Calculated properties

formula	symmetry	system	theory	result
Ir	Fm-3m	copper as a solute on the (111) face, unreconstructed, with the B step (close-packed, with a triangular microfacet), on the vicinal (332) surface with terraces 12.5 Å wide, one Cu per 8.1 Å of step, with Cu as an adatom on the terrace, in an fcc hollow	PBEsol	height relative to the unrelaxed terrace 1.85 angstrom; d_min(Cu-Ir) 2.49 angstrom
Cu	Fm-3m	atomic iodine adsorbed on the (111) surface, unreconstructed, with the A step (close-packed, with a square microfacet), on the vicinal (557) surface with terraces 12.4 Å wide, one I per 7.6 Å of step, with I in the terrace's middle, in an hcp hollow, bonded to 3 Cu of the terrace	PBEsol	height relative to the unrelaxed terrace 2.17 angstrom; d_min(I-Cu) 2.63 angstrom
Rh	Fm-3m	solute Cu on the (111) surface, unreconstructed, with the B step (close-packed, with a triangular microfacet), on the vicinal (332) surface with terraces 12.3 Å wide, one Cu per 8.0 Å of step, with Cu as an adatom on the terrace, in an hcp hollow	PBEsol	height relative to the unrelaxed terrace 1.84 angstrom; d_min(Cu-Rh) 2.47 angstrom
Co	Fm-3m	solute Ag on the (111) surface, unreconstructed, with the B step (close-packed, with a triangular microfacet), on the vicinal (332) surface with terraces 11.3 Å wide, one Ag per 7.3 Å of step, with Ag as an adatom on the terrace, in an fcc hollow	PBEsol	height relative to the unrelaxed terrace 2.08 angstrom; d_min(Ag-Co) 2.56 angstrom